1. monoclinic HfO$_2$, complex of an interstitial N atom and a substitutional Sn impurity at the Hf site, charge 0, spin 1/2, about C1 symmetry, nucleus: Hf with 7 O at 2.10 to 2.26 Å and 1 N at 2.25 Å, 2.25 Å from the atom with the most spin: DD-PBE0 on HSE06 geometries (remark: the isotropic part lacks core polarization) isotropic ¹⁷⁷Hf hyperfine coupling a -11.5 MHz, axial ¹⁷⁷Hf hyperfine coupling b (A∥ = a + 2b) 1.83 MHz